Simulation summary

Ba1 O8 Sn2 Sr3 (No. 38) / TPSS / calculated VBM–CBM gap 3.1 eV
Pd1 Rh1(10-11) slab (No. 164), thickness t = 9.1 Å / HSE06 / calculated VBM–CBM gap 0.0 eV
Al1 Mn2 Si1(110) slab (No. 123), thickness t = 6.1 Å / HSE06 / calculated VBM–CBM gap 0.0 eV
Fe1 K1 Mo2 O8(10-10) slab (No. 164), thickness t = 14.8 Å / PBEsol (remark: doubtful: two programs disagree under PBEsol) / calculated VBM–CBM gap 0.1 eV
Ag2 Si1 Te3 (No. 36) / HSE12s / calculated VBM–CBM gap 1.4 eV
In5 Nb2, (100) film, about 10 Å thick, with aluminum in place of the outermost indium / HSE06 / calculated VBM–CBM gap 0.0 eV
Co1 Ge1 Mg1 (No. 129) / HSE06 / calculated VBM–CBM gap 0.0 eV
As1 Hf1 P1 Zr1(11-20) slab (No. 187), thickness t = 7.4 Å / HSE06 / calculated VBM–CBM gap 0.0 eV
Nb1 Sn1 Ti2(110) slab (No. 40), thickness t = 4.3 Å / PBEsol / calculated VBM–CBM gap 0.0 eV
Ta2 W1, (001) film, about 10 Å thick, with niobium in place of the outermost tantalum / HSE06 / calculated VBM–CBM gap 0.0 eV
Sc2ZrPd (P4/mmm) / HISS / calculated VBM–CBM gap 0.0 eV
Mn1 Nb1 O4(100) slab (No. 119), thickness t = 5.8 Å / PBEsol / calculated VBM–CBM gap 0.0 eV